Within SevenNet-0+D3(BJ) (machine-learned potential), F₂GeIK [P2₁/m] (remark: doubtful: it relaxed to a cell whose proportions differ from the given one's by over 8%) is found to have a GH of 7.10 GPa, a VRH-averaged elastic modulus E of 18.38 GPa, an ω_max(Γ) of the simulation cell of 502.2 cm⁻¹, a Hill-averaged Poisson ratio of 0.294, a polycrystalline longitudinal sound velocity of 2.648 km s⁻¹ and a transverse acoustic velocity vT in polycrystalline form of 1.429 km s⁻¹.

Within MACE-MPA-0 (machine-learned potential), Ni4SnSiO8 [F-43m] is found to have a GH of 71.29 GPa, a VRH-averaged elastic modulus E of 189.1 GPa, an ω_max(Γ) of the simulation cell of 734.6 cm⁻¹, a mixing enthalpy with respect to Fd3̄m Ni₂SiO₄ and Fd3̄m Ni₂SnO₄ of 25.32 meV per atom, a Hill-averaged Poisson ratio of 0.326 and a polycrystalline longitudinal sound velocity of 6.971 km s⁻¹.

AsBaBiCaCd [Cmc2₁] was studied in PET-OMAD-S (machine-learned potential), where its GH equals 21.50 GPa, its VRH-averaged elastic modulus E equals 54.11 GPa, its Hill-averaged Poisson ratio equals 0.258, its polycrystalline longitudinal sound velocity equals 3.254 km s⁻¹, its transverse acoustic velocity vT in polycrystalline form equals 1.857 km s⁻¹ and its Debye temperature from elastic wave velocities equals 196.5 K.

the calcium sulfide CaS₂ [Immm] was studied in HSE06 hybrid DFT, where its GH equals 15.53 GPa, its VRH-averaged elastic modulus E equals 42.04 GPa, its Hill-averaged Poisson ratio equals 0.353, its polycrystalline longitudinal sound velocity equals 5.283 km s⁻¹, its transverse acoustic velocity vT in polycrystalline form equals 2.517 km s⁻¹ and its Debye temperature from elastic wave velocities equals 294.2 K.

Within PET-MAD-S 1.6 (machine-learned potential), the yttrium ruthenium fluoride Y₂RuF₂ [I4/mmm] is found to have a GH of 49.00 GPa, a VRH-averaged elastic modulus E of 128.9 GPa, a C11 of 208.9 GPa, a C12 of 60.34 GPa, a C13 of 69.31 GPa and a C33 of 235.9 GPa.

Within DFT (PBEsol), the nickel lead germanide Ni₉Pb₂Ge [P3̄m1] is found to have a GH of 72.75 GPa, a VRH-averaged elastic modulus E of 192.4 GPa, an ω_max(Γ) of the simulation cell of 268.2 cm⁻¹, a mixing enthalpy with respect to Pm3̄m Ni₃Ge and Pm3̄m Ni₃Pb of 25.62 meV per atom, a Hill-averaged Poisson ratio of 0.322 and a polycrystalline longitudinal sound velocity of 4.960 km s⁻¹.

the Pd-Ni-Cu compound PdNiCu [I4mm] was studied in MACE-MPA-0 (machine-learned potential), where its GH equals 62.83 GPa, its VRH-averaged elastic modulus E equals 166.0 GPa, its C11 equals 251.6 GPa, its C12 equals 74.72 GPa, its C13 equals 137.0 GPa and its C33 equals 190.0 GPa.

CHfSiZr [P4/mmm] was studied in SevenNet-0 (machine-learned potential), where its GH equals 82.76 GPa, its VRH-averaged elastic modulus E equals 211.8 GPa, its C11 equals 237.8 GPa, its C12 equals 137.1 GPa, its C13 equals 68.43 GPa and its C33 equals 431.7 GPa.

Cu2InSn [Pmc21] was studied in MACE-MPA-0 (machine-learned potential), where its GH equals 15.92 GPa, its VRH-averaged elastic modulus E equals 44.39 GPa, its Hill-averaged Poisson ratio equals 0.395, its polycrystalline longitudinal sound velocity equals 3.359 km s⁻¹, its transverse acoustic velocity vT in polycrystalline form equals 1.401 km s⁻¹ and its Debye temperature from elastic wave velocities equals 178.5 K.

Within PET-OMat-S (machine-learned potential), Co2Al3Ga [Pn-3m] is found to have a GH of 41.38 GPa, a VRH-averaged elastic modulus E of 111.0 GPa, an ω_max(Γ) of the simulation cell of 322.2 cm⁻¹, a mixing enthalpy with respect to Fm3̄m CoAl₂ and Fm3̄m CoGa₂ of -6.388 meV per atom, a Hill-averaged Poisson ratio of 0.341 and a polycrystalline longitudinal sound velocity of 5.899 km s⁻¹.

Within MACE-MPA-0 (machine-learned potential), the V-Co-Zn compound V₂Co₂Zn [P4/mbm] is found to have a GH of 58.78 GPa, a VRH-averaged elastic modulus E of 157.7 GPa, a C11 of 243.9 GPa, a C12 of 159.3 GPa, a C13 of 115.4 GPa and a C33 of 228.8 GPa.

CN₅Nb₂Ti₄ [C2/m] was studied in PET-OMAD-S (machine-learned potential), where its GH equals 155.7 GPa, its VRH-averaged elastic modulus E equals 389.3 GPa, its Hill-averaged Poisson ratio equals 0.251, its polycrystalline longitudinal sound velocity equals 8.504 km s⁻¹, its transverse acoustic velocity vT in polycrystalline form equals 4.905 km s⁻¹ and its Debye temperature from elastic wave velocities equals 757.0 K.

Within MACE-MPA-0 (machine-learned potential), C₂Hf₃N₂Zr₅ [C2] is found to have a GH of 78.21 GPa, a VRH-averaged elastic modulus E of 200.0 GPa, an ω_max(Γ) of the simulation cell of 510.2 cm⁻¹, a mixing enthalpy with respect to I4̄m2 Zr₄CN and I4̄m2 Hf₄CN of -2.577 meV per atom, a Hill-averaged Poisson ratio of 0.279 and a polycrystalline longitudinal sound velocity of 5.387 km s⁻¹.

Within PET-OMat-S (machine-learned potential), the tungsten cobalt nickel silicide W₂CoNi₂Si₄ [Imm2] is found to have a GH of 54.48 GPa, a VRH-averaged elastic modulus E of 148.5 GPa, a Hill-averaged Poisson ratio of 0.363, a polycrystalline longitudinal sound velocity of 5.452 km s⁻¹, a transverse acoustic velocity vT in polycrystalline form of 2.531 km s⁻¹ and a Debye temperature from elastic wave velocities of 350.1 K.

Within PET-OMAD-S (machine-learned potential), the Mg-Pt-Al compound Mg₄Pt₅Al [P4/mmm] is found to have a GH of 62.16 GPa, a VRH-averaged elastic modulus E of 161.8 GPa, a C11 of 220.9 GPa, a C12 of 84.98 GPa, a C13 of 109.7 GPa and a C33 of 176.5 GPa.

Within SevenNet-l3i5 (machine-learned potential), the silver indium sulfide AgInS₂ [C2/m] is found to have a GH of 11.93 GPa, a VRH-averaged elastic modulus E of 33.17 GPa, a Hill-averaged Poisson ratio of 0.391, a polycrystalline longitudinal sound velocity of 3.734 km s⁻¹, a transverse acoustic velocity vT in polycrystalline form of 1.582 km s⁻¹ and a Debye temperature from elastic wave velocities of 182.2 K. Experimentally, AgInS2 (chalcopyrite, I-42d) has a Debye temperature of 201 K.